Simulation summary

| Formula | Case | Functional | Remark | Result |
|---|---|---|---|---|
| reaction Ti(CH3)2Cp2* → Ti(cyclo[CCHCHCHCH])(CH3)2(Cp)* + H* on Al-terminated Al3Ti(110) | - | harmonic transition-state theory on rev-vdW-DF2 | this method missed its lab check on barriers; it probably has a faster way to split | base-10 logarithm of the forward reaction rate constant in s⁻¹ at 200 °C 1.7; base-10 logarithm of the forward reaction rate constant in s⁻¹ at 300 °C 3.6; base-10 logarithm of the forward reaction rate constant in s⁻¹ at 400 °C 4.9; log10 of the reverse rate coefficient in s⁻¹ per surface site at 300 °C, for unit coverages of the reacting species 3.2; log10 of the reactive sticking probability at 300 °C -8.5 |
| the reaction MoOCl4* → MoCl4* + O* on Mo(110) precovered with 10.7 O per nm² | 1.12 nm² cell | harmonic transition-state theory on r2SCAN+rVV10//rev-vdW-DF2 | the same calculation in rev-vdW-DF2 missed its lab check on clean surfaces' barriers; the layer rearranges into a higher form than its reference, and a lower one may exist; a pose with a barely broken bond is lower; an adsorbed state may be short-lived; it may split as it lands; the layer has a lower arrangement that the search missed; the barrier may be far too high, as the path may not begin at the reactant's lowest pose; may be too fast, as any rise to the separated fragments isn't counted | base-10 logarithm of the forward reaction rate constant in s⁻¹ at 200 °C 1.6; base-10 logarithm of the forward reaction rate constant in s⁻¹ at 300 °C 3.4; base-10 logarithm of the forward reaction rate constant in s⁻¹ at 400 °C 4.7 |
| the reaction CH2CCH* + O* → CHCCH* + OH* on W(110) | - | harmonic transition-state theory on rev-vdW-DF2 | this method missed its lab check on barriers | log₁₀(k1/s⁻¹), forward step, per site with θ = 1 for each adsorbed reactant, T = 200 °C -4.7; log₁₀(k1/s⁻¹), forward step, per site with θ = 1 for each adsorbed reactant, T = 300 °C -1.6; log₁₀(k1/s⁻¹), forward step, per site with θ = 1 for each adsorbed reactant, T = 400 °C 0.6; log10 of the reverse rate coefficient in s⁻¹ per surface site at 300 °C, for unit coverages of the reacting species 7.5 |
| reaction RuO₃(OH)* + H* → RuO₃* + H₂O* on the Ru(101̄1) surface | - | harmonic transition-state theory on RPBE//rev-vdW-DF2 | a bond is so stretched that an adsorbate may be little more than its pieces; the saddle is only one stage's, and another may be higher; the barrier may be far too high, as the path may not begin at the reactant's lowest pose; the path may not begin at the reactant's pose; DFT didn't follow the whole path | log₁₀(k1/s⁻¹), forward step, per site with θ = 1 for each adsorbed reactant, T = 200 °C 1.0; log₁₀(k1/s⁻¹), forward step, per site with θ = 1 for each adsorbed reactant, T = 300 °C 3.1; log₁₀(k1/s⁻¹), forward step, per site with θ = 1 for each adsorbed reactant, T = 400 °C 4.6 |